Simulation summary

Within DFT (LDA), SrCuPb (P6_3/mmc) is found to have an average volume per atom of 25 Å^3/atom.